Computed values

Within LAK on r2SCAN geometries, an O atom (bonded to 3 Ga; 3.05 Å from the defect) at an O vacancy holding two H (charge +2; as one H on metal and a hydroxyl; the missing O was bonded to 1 In, 2 Ga and 1 Zn; nearest metals Ga at 1.8 Å, Ga at 2.3 Å, In at 2.4 Å, Zn at 2.8 Å and Ga at 3.4 Å) in non-crystalline In–Ga–Zn oxide with [In]:[Ga]:[Zn] = 2:3:1 (remark: such values missed their lab check; a learned potential made the glass) is found to have a ¹⁷O C_Q of 5.53 MHz.
An O atom (bonded to 2 In and 1 Ga; 3.28 Å from the defect) at an O vacancy holding two H (charge 0; as two H on metals; the missing O was bonded to 2 In and 1 Ga; nearest metals Ga at 1.9 Å, In at 2.0 Å, In at 2.1 Å, In at 3.4 Å and In at 3.8 Å) in amorphous In-Ga-O with In:Ga = 2:1 was studied in LAK on r2SCAN geometries (remark: such values missed their lab check; a learned potential made the glass; the structure isn't a minimum in HSE06; includes a lasting rearrangement of the glass), where its ¹⁷O C_Q equals 4.99 MHz.
Within r²SCAN, an O atom (bonded to 1 Ga and 2 Zn; 2.91 Å from the defect) at interstitial H (charge -1; as H on metal; nearest metals Zn at 1.7 Å, In at 2.0 Å, In at 2.8 Å, Zn at 3.1 Å and Ga at 3.4 Å) in non-crystalline In–Ga–Zn oxide with [In]:[Ga]:[Zn] = 1:1:2 (remark: such values missed their lab check; a learned potential made the glass; usually not the lowest form at this charge) is found to have a ¹⁷O C_Q of 4.38 MHz and an asymmetry parameter η of the electric field gradient tensor of 0.30.
An O atom (bonded to 1 Ga and 3 Zn; 3.63 Å from the defect) at an O vacancy with one H 3.9 Å away (charge -1; as H on metal; the missing O was bonded to 4 Zn; the metals nearest to the vacant site are Zn at 1.6 Å, Zn at 1.8 Å, Zn at 1.9 Å, Zn at 2.1 Å and Zn at 2.9 Å) in amorphous Ga-Zn oxide (Ga:Zn = 1:2) was studied in HSE06 on r2SCAN geometries (remark: such values missed their lab check; a learned potential made the glass; it may ionize in a larger cell; metals trap two of the electrons, and in HSE06 such forms are almost never as stable as charge +1), where its ¹⁷O C_Q equals 1.93 MHz.
An O atom (bonded to 4 Zn; 2.91 Å from the defect) at an O vacancy holding one H (charge -1; as H on metal; the missing O was bonded to 1 In and 3 Zn; nearest metals Zn at 1.6 Å, Zn at 1.9 Å, In at 2.1 Å, Zn at 2.5 Å and Zn at 3.1 Å) in amorphous In-Zn-O with In:Zn = 1:5 was studied in HSE06 on r2SCAN geometries (remark: such values missed their lab check; a learned potential made the glass; it may ionize in a larger cell; metals trap two of the electrons, and in HSE06 such forms are almost never as stable as charge +1; the sign means little, as η is near 1), where its ¹⁷O C_Q equals -2.26 MHz.
Within LAK on r2SCAN geometries, an O atom (bonded to 3 Ga; 3.16 Å from the defect) at interstitial H (charge -1; as H on metal; nearest metals Ga at 1.7 Å, Ga at 1.9 Å, Ga at 2.8 Å, Ga at 3.2 Å and Ga at 3.3 Å) in amorphous Ga2O3 (remark: such values missed their lab check; a learned potential made the glass; usually not the lowest form at this charge) is found to have a ¹⁷O C_Q of 6.23 MHz.
Within HSE06 on r2SCAN geometries, an O atom (bonded to 3 In; 3.13 Å from the defect) at an O vacancy holding one H (charge -1; as H on metal; the missing O was bonded to 4 In; nearest metals In at 1.6 Å, In at 2.0 Å, In at 2.3 Å, In at 2.7 Å and In at 3.8 Å) in non-crystalline In–Ga–Zn oxide with [In]:[Ga]:[Zn] = 4:1:1 (remark: such values missed their lab check; a learned potential made the glass; it may ionize in a larger cell; metals trap two of the electrons, and in HSE06 such forms are almost never as stable as charge +1) is found to have a ¹⁷O C_Q of 5.30 MHz.
Within LAK on r2SCAN geometries, an O atom (bonded to 1 In, 2 Ga and 1 Zn; 2.90 Å from the defect) at an O vacancy holding one H (charge +1; as H on metal; the missing O was bonded to 1 In, 1 Ga and 1 Zn; nearest metals Ga at 1.9 Å, In at 2.2 Å, Zn at 2.2 Å, Ga at 3.4 Å and Ga at 3.6 Å) in non-crystalline In–Ga–Zn oxide with [In]:[Ga]:[Zn] = 1:4:1 (remark: such values missed their lab check; a learned potential made the glass) is found to have a ¹⁷O C_Q of 3.50 MHz.
Within r2SCAN with semicore states, an O atom (bonded to 4 In at 2.10 to 2.53 Å) in amorphous In2O3 (defect-free, quenched sample 6) (remark: such values missed their lab check; a learned potential made the glass) is found to have a ¹⁷O C_Q of 1.27 MHz.
An O atom (bonded to 2 In and 1 Ga at 1.88 to 2.19 Å) in amorphous In-Ga-O with In:Ga = 1:2 (sample 7, generated by quenching, no defect introduced) was studied in r2SCAN with semicore states (remark: such values missed their lab check; a learned potential made the glass), where its ¹⁷O C_Q equals 4.35 MHz.
Within LAK on r2SCAN geometries, an O atom (bonded to 4 In; to 3 In without the defect; 3.94 Å from the defect) at an O vacancy (charge +2; the missing O was bonded to 4 In; nearest metals In at 2.1 Å, In at 2.4 Å, In at 2.6 Å, In at 3.1 Å and In at 3.1 Å) in amorphous In-Zn oxide (In:Zn = 5:1) (remark: such values missed their lab check; a learned potential made the glass) is found to have a ¹⁷O C_Q of -2.10 MHz.
Within r²SCAN, an O atom (bonded to 2 Ga and 1 Zn; 3.58 Å from the defect) at an O vacancy with one H 2.4 Å away (charge -1; as H on metal; the missing O was bonded to 1 Ga and 2 Zn; the metals nearest to the vacant site are Ga at 1.4 Å, Zn at 1.6 Å, Zn at 1.7 Å, Ga at 3.3 Å and Ga at 3.4 Å) in amorphous Ga-Zn-O with Ga:Zn = 1:1 (remark: such values missed their lab check; a learned potential made the glass; metals trap two of the electrons) is found to have a ¹⁷O C_Q of 4.28 MHz and an asymmetry parameter η of the electric field gradient tensor of 0.37.
An O atom (bonded to 1 Ga and 2 Zn; 3.09 Å from the defect) at an O vacancy holding two H (charge +2; as one H on metal and a hydroxyl; the missing O was bonded to 4 Zn; nearest metals Zn at 1.9 Å, Zn at 2.0 Å, Zn at 2.4 Å, Zn at 2.7 Å and Zn at 3.5 Å) in amorphous Ga-Zn-O with Ga:Zn = 1:5 was studied in r²SCAN (remark: such values missed their lab check; a learned potential made the glass), where its ¹⁷O C_Q equals 5.34 MHz and its asymmetry parameter η of the electric field gradient tensor equals 0.52.
An O atom (bonded to 3 Ga at 1.87 to 1.93 Å) in amorphous Ga-Zn-O with Ga:Zn = 5:1 (sample 3, generated by quenching, no defect introduced) was studied in LAK on r2SCAN geometries (remark: such values missed their lab check; a learned potential made the glass), where its ¹⁷O C_Q equals 5.24 MHz.
Within HSE06 on r2SCAN geometries, an O atom (bonded to 2 In and 1 Zn; to 3 In and 1 Zn without the defect; 2.92 Å from the defect) at an O vacancy holding two H (charge +2; as one H on metal and a hydroxyl; the missing O was bonded to 3 In; nearest metals In at 1.9 Å, In at 2.3 Å, In at 2.7 Å, Zn at 3.3 Å and Zn at 3.4 Å) in amorphous In-Zn-O with In:Zn = 1:1 (remark: such values missed their lab check; a learned potential made the glass; includes a lasting rearrangement of the glass) is found to have a ¹⁷O C_Q of 5.48 MHz.
Within LAK on r2SCAN geometries, an O atom (bonded to 2 Ga and 1 Zn at 1.84 to 1.88 Å) in amorphous In-Ga-Zn oxide (In:Ga:Zn = 1:2:1) (defect-free, quenched sample 8) (remark: such values missed their lab check; a learned potential made the glass) is found to have a ¹⁷O C_Q of 5.66 MHz.
Within r²SCAN, an O atom (bonded to 1 Ga and 2 Zn; 3.04 Å from the defect) at interstitial H (charge +1; as a hydroxyl; nearest metals In at 2.6 Å, Zn at 2.7 Å, In at 2.8 Å, In at 2.8 Å and Ga at 2.9 Å) in non-crystalline In–Ga–Zn oxide with [In]:[Ga]:[Zn] = 5:1:6 (remark: such values missed their lab check; a learned potential made the glass) is found to have a ¹⁷O C_Q of 3.28 MHz and an asymmetry parameter η of the electric field gradient tensor of 0.09.
An O atom (bonded to 1 In and 3 Zn; 2.79 Å from the defect) at an O vacancy with one H 4.3 Å away (charge +1; as H on metal; the missing O was bonded to 3 Ga and 1 Zn; the metals nearest to the vacant site are Ga at 2.1 Å, Zn at 2.2 Å, Ga at 2.4 Å, Ga at 2.5 Å and Ga at 3.1 Å) in low-density amorphous InGaZnO4 (5.53 g/cm³) was studied in LAK on r2SCAN geometries (remark: such values missed their lab check; a learned potential made the glass; the structure isn't a minimum in HSE06), where its ¹⁷O C_Q equals -1.92 MHz.
An O atom (bonded to 1 In and 2 Ga; 3.26 Å from the defect) at an O vacancy with one H 2.9 Å away (charge -1; as H on metal; the missing O was bonded to 1 Ga and 3 Zn; the metals nearest to the vacant site are Zn at 1.7 Å, Ga at 1.7 Å, Zn at 1.7 Å, Zn at 2.6 Å and Zn at 2.9 Å) in amorphous In-Ga-Zn oxide (In:Ga:Zn = 1:3:6) was studied in r²SCAN (remark: such values missed their lab check; a learned potential made the glass; metals trap two of the electrons, and in HSE06 such forms are almost never as stable as charge +1), where its ¹⁷O C_Q equals 4.97 MHz and its asymmetry parameter η of the electric field gradient tensor equals 0.18.
An O atom (bonded to 2 In and 1 Ga; 2.76 Å from the defect) at an O vacancy with one H 2.9 Å away (charge -1; as H on metal; the missing O was bonded to 2 Ga and 1 Zn; the metals nearest to the vacant site are In at 2.1 Å, In at 2.1 Å, Zn at 2.2 Å, Zn at 3.3 Å and Ga at 3.4 Å) in non-crystalline In–Ga–Zn oxide with [In]:[Ga]:[Zn] = 2:1:2 was studied in r²SCAN (remark: such values missed their lab check; a learned potential made the glass; it may ionize in a larger cell; metals trap two of the electrons, and in HSE06 such forms are almost never as stable as charge +1; includes a lasting rearrangement of the glass), where its ¹⁷O C_Q equals 5.89 MHz and its asymmetry parameter η of the electric field gradient tensor equals 0.32.
Within HSE06 on r2SCAN geometries, an O atom (bonded to 3 Ga; 3.42 Å from the defect) at interstitial H (charge -1; as a hydroxyl; nearest metals In at 2.5 Å, Ga at 2.6 Å, Ga at 2.6 Å, In at 3.0 Å and Ga at 3.2 Å) in amorphous In-Ga-O with In:Ga = 1:5 (remark: such values missed their lab check; a learned potential made the glass; metals trap two of the electrons, and in HSE06 such forms are almost never as stable as charge +1) is found to have a ¹⁷O C_Q of 5.73 MHz.
Within r²SCAN, an O atom (bonded to 1 In and 3 Zn; 3.09 Å from the defect) at an O vacancy (charge 0; the missing O was bonded to 4 Zn; nearest metals Zn at 1.6 Å, Zn at 1.8 Å, Zn at 1.9 Å, Zn at 2.1 Å and Zn at 3.5 Å) in amorphous In-Zn-O with In:Zn = 1:3 (remark: such values missed their lab check; a learned potential made the glass) is found to have a ¹⁷O C_Q of 2.23 MHz and an asymmetry parameter η of the electric field gradient tensor of 0.83.
Within LAK on r2SCAN geometries, an O atom (bonded to 2 In and 1 Ga at 1.86 to 2.12 Å) in non-crystalline In–Ga–Zn oxide with [In]:[Ga]:[Zn] = 10:1:1 (sample 7, generated by quenching, no defect introduced) (remark: such values missed their lab check; a learned potential made the glass) is found to have a ¹⁷O C_Q of 5.63 MHz.
Within LAK on r2SCAN geometries, an O atom (bonded to 3 In and 1 Zn at 1.91 to 2.46 Å) in non-crystalline In–Ga–Zn oxide with [In]:[Ga]:[Zn] = 3:1:1 (sample 6, generated by quenching, no defect introduced) (remark: such values missed their lab check; a learned potential made the glass; the sign means little, as η is near 1) is found to have a ¹⁷O C_Q of 2.93 MHz.
Within LAK on r2SCAN geometries, an O atom (bonded to 4 Zn; 3.91 Å from the defect) at interstitial H (charge -1; as a hydroxyl; nearest metals Ga at 2.5 Å, Zn at 2.6 Å, Zn at 2.6 Å, Zn at 2.9 Å and Ga at 2.9 Å) in non-crystalline In–Ga–Zn oxide with [In]:[Ga]:[Zn] = 1:1:4 (remark: such values missed their lab check; a learned potential made the glass; it may ionize in a larger cell; metals trap two of the electrons, and in HSE06 such forms are almost never as stable as charge +1) is found to have a ¹⁷O C_Q of -2.52 MHz.
Within r²SCAN, an O atom (bonded to 4 In; 3.27 Å from the defect) at an O vacancy with one H 4.4 Å away (charge -1; as H on metal; the missing O was bonded to 2 In and 2 Zn; the metals nearest to the vacant site are In at 1.8 Å, In at 2.0 Å, Zn at 2.2 Å, Zn at 3.2 Å and In at 3.5 Å) in amorphous In-Zn oxide (In:Zn = 2:1) (remark: such values missed their lab check; a learned potential made the glass; the structure isn't a minimum in HSE06; it may ionize in a larger cell; metals trap two of the electrons, and in HSE06 such forms are almost never as stable as charge +1) is found to have a ¹⁷O C_Q of 1.54 MHz and an asymmetry parameter η of the electric field gradient tensor of 0.10.
Within HSE06 on r2SCAN geometries, an O atom (bonded to 2 In and 2 Zn; 3.27 Å from the defect) at an O vacancy holding two H (charge 0; as two H on metals; the missing O was bonded to 1 Ga and 3 Zn; nearest metals Zn at 1.9 Å, Zn at 2.0 Å, Zn at 2.5 Å, Ga at 3.2 Å and Zn at 3.3 Å) in non-crystalline In–Ga–Zn oxide with [In]:[Ga]:[Zn] = 2:1:3 (remark: such values missed their lab check; a learned potential made the glass) is found to have a ¹⁷O C_Q of 1.11 MHz.
Within HSE06 on r2SCAN geometries, an O atom (bonded to 1 Ga and 3 Zn; 2.94 Å from the defect) at interstitial H (charge -1; as H on metal; nearest metals Ga at 1.6 Å, Ga at 2.7 Å, Zn at 3.0 Å, Zn at 3.0 Å and Ga at 3.1 Å) in amorphous Ga-Zn oxide (Ga:Zn = 2:1) (remark: such values missed their lab check; a learned potential made the glass; usually not the lowest form at this charge) is found to have a ¹⁷O C_Q of 2.75 MHz.
An O atom (bonded to 2 In and 2 Zn; 3.13 Å from the defect) at an O vacancy holding one H (charge +1; as H on metal; the missing O was bonded to 4 Zn; nearest metals Zn at 1.9 Å, Zn at 1.9 Å, Zn at 2.4 Å, Zn at 3.1 Å and Zn at 3.2 Å) in amorphous In-Zn-O with In:Zn = 1:2 was studied in HSE06 on r2SCAN geometries (remark: such values missed their lab check; a learned potential made the glass), where its ¹⁷O C_Q equals -3.22 MHz.
An O atom (neighbours Ga at 1.85 Å (which has 5 O), Ga at 1.90 Å (6 O), Ga at 1.95 Å (5 O); 3.39 Å from the defect) at an O vacancy holding one H (charge +1; as H on metal; the missing O was bonded to 1 In and 2 Ga; nearest metals Ga at 1.9 Å, In at 2.3 Å, Ga at 2.8 Å, In at 3.5 Å and In at 3.6 Å) in amorphous In-Ga-O with In:Ga = 1:1 was studied in r²SCAN (remark: such values missed their lab check; a learned potential made the glass), where its ¹⁷O C_Q equals 4.55 MHz and its asymmetry parameter η of the electric field gradient tensor equals 0.49.
Within LAK on r2SCAN geometries, an O atom (bonded to 2 In and 2 Ga; 2.74 Å from the defect) at an O vacancy with two H 2.1 and 4.1 Å away (charge +2; as one H on metal and a hydroxyl; the missing O was bonded to 1 In and 2 Ga; the metals nearest to the vacant site are Ga at 2.4 Å, In at 2.5 Å, Ga at 2.6 Å, In at 3.2 Å and In at 3.3 Å) in non-crystalline In–Ga–Zn oxide with [In]:[Ga]:[Zn] = 3:2:1 (remark: such values missed their lab check; a learned potential made the glass) is found to have a ¹⁷O C_Q of -2.76 MHz.